Calculated properties

Q: What does r2SCAN on r2SCAN+rVV10 geometries give for the reaction Si-OH + HF → Si-F + H2O of one molecule with one Si-OH bond in amorphous SiO2 with one OH group per six Si atoms (Si36O75H6 model) (arithmetic mean across 3 typical bonds) (remark: barely checked against measurements; the glass is a bond-switching model; probably about 0.2 eV too low, to judge by coupled cluster on molecules; at some sites a higher saddle may lie on the way)?
A: The TS energy (relative to the isolated molecule and bare glass) is 0.73 eV and the barrier height from the molecule's lowest-energy configuration adjacent to the bond is 1.15 eV.

Task: estimate the HSE06-D3(BJ)//r2SCAN+rVV10 result for the reaction [C2H3O2]* + Hf(MeCp)2Me(OMe) → Me* + [C2H3O2]Hf(MeCp)2(OMe) (Hf(MeCp)2Me(OMe) = methoxo(methyl)bis(methylcyclopentadienyl)hafnium) at a full inhibitor layer of acetic acid (bound by AcOH + OH* → C2H3O2* + H2O; 3.4 per nm²) on amorphous SiO2 with 4.1 OH per nm² (1.45 nm² cell) (remark: not checked against measurements; an unconfirmed saddle; one patch of a glass that a learned potential made; the slab has a lower form).
Answer: saddle-point energy relative to the isolated reactants 1.10 eV and energy barrier with respect to the adsorbed state 2.01 eV

Task: estimate the r2SCAN+rVV10 result for the reaction CH3Cl(g) → CH3* + Cl* (dissociative adsorption) at two neighbouring top atoms (bare Si and bare Si) on 4H-SiC(0001) that is otherwise covered with H (periodic surface cell, 0.98 nm²) (remark: this method missed its lab check on barriers; a spin crossing wasn't calculated; its electronic state is in doubt).
Answer: energy of the transition state above the separated reactants -0.07 eV

Q: What does r2SCAN+rVV10 give for the reaction Ta(NMe2)5 → C10H29N5Ta* + H* (by C-H scission; Ta(NMe2)5 = pentakis(dimethylamido)tantalum) at a full inhibitor layer of acetylacetone (enol) (bound by Hacac → C5H7O2* + ½ H2; 2.7 per nm²) on Cu(111) (clean surface) (simulation cell cross-section 1.48 nm²) (remark: not checked against measurements; an unconfirmed saddle; the inhibitors move aside, over an unknown barrier)?
A: The saddle-point energy relative to the isolated reactants is 0.86 eV, the energy barrier with respect to the adsorbed state is 1.54 eV and the ΔETS = ETS(with inhibitor) − ETS(without inhibitor), best site on each surface is 1.51 eV.

Q: What does optB88-vdW//r2SCAN+rVV10 give for the reaction Ru(EtCp)2 → C14H17Ru* + H* (by C-H scission; Ru(EtCp)2 = bis(ethylcyclopentadienyl)ruthenium) at a full inhibitor layer of benzenethiol (bound by PhSH → C6H5* + S* + ½ H2; 1.9 per nm²) on bare Ru(0001) (1.57 nm² cell) (remark: not checked against measurements; an unconfirmed saddle; the inhibitors move aside, over an unknown barrier)?
A: The saddle-point energy relative to the isolated reactants is 1.91 eV, the energy barrier with respect to the adsorbed state is 2.92 eV and the ΔETS = ETS(with inhibitor) − ETS(without inhibitor), best site on each surface is 3.58 eV.

Q: What does HSE06-D3(BJ)//r2SCAN+rVV10 give for the reaction [C2H3O2]* + HfCl4 → Cl* + [C2H3O2]HfCl3* at a full inhibitor layer of acetic acid (bound by AcOH + OH* → C2H3O2* + H2O; 6.7 per nm²), less one molecule per cell, on OH-terminated amorphous HfO2 (6.7 OH nm⁻²) (simulation cell cross-section 1.19 nm²) (remark: not checked against measurements; an unconfirmed saddle; one patch of a glass that a learned potential made)?
A: The saddle-point energy relative to the isolated reactants is -0.27 eV and the energy barrier with respect to the adsorbed state is 1.52 eV.

Task: estimate the r2SCAN+rVV10 result for the reaction Mo(NtBu)2(NMe2)2 → Mo(NtBu)(NMe2)2* + NtBu* (Mo(NtBu)2(NMe2)2 = bis(tert-butylimido)bis(dimethylamido)molybdenum) at a full inhibitor layer of acetic acid (bound by AcOH → C2H3O* + O* + ½ H2; 3.9 per nm²), less one molecule per cell, on Mo(110) (clean surface) (simulation cell cross-section 1.54 nm²) (remark: not checked against measurements; from a constrained structure, not a true saddle; the inhibitors move aside, over an unknown barrier).
Answer: saddle-point energy relative to the isolated reactants 0.31 eV, energy barrier with respect to the adsorbed state 1.59 eV and ΔETS = ETS(with inhibitor) − ETS(without inhibitor), best site on each surface 5.14 eV

Q: What does rev-vdW-DF2//r2SCAN+rVV10 give for the reaction N-H* + MoCl5 → N-MoCl4* + HCl at a full inhibitor layer of methanesulfonic acid (bound by MeSO3H + NH2* → CH3SO3* + NH3; 3.4 per nm²), less one molecule per cell, on amorphous Si3N4 with 4.3 NH2 and 4.3 NH per nm² (1.16 nm² cell) (remark: not checked against measurements; its edge-sharing tetrahedra may be unusually reactive; one patch of a glass that a learned potential made; the slab has a lower form)?
A: The saddle-point energy relative to the isolated reactants is -0.17 eV, the energy barrier with respect to the adsorbed state is 0.74 eV, the ΔETS = ETS(with inhibitor) − ETS(without inhibitor), best site on each surface is 0.66 eV, the reaction energy from the separated reactants to the adsorbed products is -0.53 eV and the reaction energy from the separated reactants to the separated products is 0.52 eV.